DFT results

crystal & space group & system & method & calculated band gap [eV] & measured \\
\hline
Ag₃P₁₁ & Cm & -2% (100) biaxial strain & r2SCANh & 1.4 & - \\
NbOBr2 & C2/m & - & SCAN+rVV10 & 0.9 & - \\
Ga₃Al₂As₂Sb₃ & I4̄m2 & - & revPBE0 & 1.6 & - \\
Nb₃W₃Ga₂ & R32 & +0.5% (112̄0) biaxial strain & PBEsol & 0.0 & - \\
tetragonal copper cadmium germanium selenide & - & -4.5% (100) biaxial strain & r2SCAN0 & 1.7 & unstrained Cu2CdGeSe4 (α, stannite type, I-42m): band gap 1.2 eV \\
MgV₃N & Pm3̄m & at the lattice parameters of MgTi₃N & r2SCAN & 0.0 & - \\
NaLiNb₂S₄ & P3̄m1 & - & MN15 & 2.4 & - \\
Sn₂Ge₃Se₂Te₃ & Imm2 & -1.5% [001] uniaxial strain & HSE06 & 0.2 & - \\
MnRh & Pm-3m & spins parallel & EV93 & 0.0 & - \\
Ba₃ZnO₄ & R3̄c & - & HSE06 & 3.5 & - \\
MgGa₂SnN₄ & Pmm2 & - & HSE06 & 1.8 & - \\
CsAs₄N₃O₆ & P6/mmm & +5.4% [11̄00]/[112̄0] shear strain & HSE06 & 3.8 & - \\